First-principles data

alpha-cesium tin iodide was studied in hybrid DFT (HSE06), where its calculated VBM–CBM gap equals 0.80 eV.
Within DFT-PBE, Mg2AsCl (R3m) (+2.25% uniaxial strain along [0001], other dimensions held) is found to have a strain-induced change in total energy of 0.896 meV per atom and a uniaxial stress σ (positive in tension) of 0.484 GPa.
Zr2Ta3 (R-3m) was studied in PET-OMat-S (machine-learned potential), where its average volume per atom equals 19.8 Å3/atom.
Within DFT-PBEsol, CuAl4 (Ccce) (same cell size and shape as PtAl4) (remark: doubtful: the k-mesh, or the interpolation on it, may be too coarse) is found to have a density of states within about 0.2 eV of the Fermi energy of 0.311 states/eV per atom.